Task: estimate the r2SCAN meta-GGA result for Ba(ClO₄)₂·3H₂O (space group P6₃/m).
Answer: effective mass of holes in the a–b plane 28 m₀ and hole effective mass along the c axis 3.7 m₀